the gas-phase reaction Ti(NMe2)3(OtBu) → Ti(NMe2)2(OtBu) + NMe2 by a collision-limit estimate on CCSD(T)//PBE0-D3(BJ) (remark: not checked against measurements) → log10 of an upper bound on the high-pressure rate constant in s⁻¹ (200 °C) -17.3, log10 of an upper bound on the high-pressure rate constant in s⁻¹ (300 °C) -10.8, log10 of an upper bound on the high-pressure rate constant in s⁻¹ (400 °C) -6.2